Formula	Space group	Case	Functional	Remark	Result
trigonal niobium titanium tungsten nitride (NbTi₂W₃N₆)	P3m1	-	DFT (PBEsol)	-	electronic DOS in a window of about ±0.4 eV centered on the Fermi energy 0.400 states/eV per atom
Si3Ge2C3	Cmm2	-0.75% biaxial strain in the (001) plane	PET-MAD-S 1.6 (machine-learned potential)	-	volume per atom 13.2 Å³ per atom
Pb3Si3N8	P-6	-	MACE-MPA-0 (machine-learned potential)	-	incompressibility 65 GPa
stannous sulfate (SnSO₄)	-	free-standing 2D crystal, -0.5% equibiaxial in-plane strain	PET-OMat-S+D3(BJ) (machine-learned potential)	-	strain energy 0.077 meV/atom; mean normal membrane stress (tension positive) -0.073 N/m
trigonal indium aluminum arsenide (InAl₂As₃)	P3m1	-2% (0001) biaxial strain	revPBE+D3(BJ)	-	strain energy 9.392 meV/atom; average in-plane normal stress (+ tensile, − compressive) -3.102 GPa
aluminum nitride (AlN)	-	free-standing 2D crystal, -1.6% equibiaxial in-plane strain	hybrid DFT (HSE06)	-	E_vac − E_CBM 2.01 eV
BaCaNb2O6	P4/mmm	-3% biaxial strain in the (001) plane	DFT (PBEsol)	-	electronic DOS in a window of about ±0.2 eV centered on the Fermi energy 0.240 states/eV per atom; strain energy 32.44 meV/atom; average in-plane normal stress (+ tensile, − compressive) -14.40 GPa
WMo2VTeO7	Cm	-	DFT (LDA)	doubtful: it includes the strain energy of another functional's geometry	formation energy -2.05 eV/atom
MgHf2Nb	Pmm2	-	DFT (PBEsol)	-	formation energy 0.20 eV/atom
SnC3O8	C2	-	DFT (PBE)	-	formation energy -0.86 eV/atom
rhombohedral AlBN₂	R3m	-0.5% [0001] uniaxial strain	DFT (PBEsol)	-	lowest zone-centre optic mode frequency (negative when imaginary) 300.5 cm-1; mean clamped-ion dielectric constant 4.872; static refractive index n(0) averaged over directions 2.207; refractive index difference n_e − n_o -0.022
monoclinic indium gallium aluminum phosphide (InGa₂AlP₄)	Pm	+2% [001] uniaxial strain	DFT (LDA)	-	harmonic mean of the directional hole effective masses 0.230 m₀